First-principles data

formula & symmetry & method & R(589 nm) [%] & 589 nm refractive index & absorption index k at 589 nm & 193 nm refractive index & absorption index k at 193 nm \\
\hline
Be4Te3O & Amm2 & PBEsol & 25.20 & 2.997 & 0.224 & 1.912 & 2.564 \\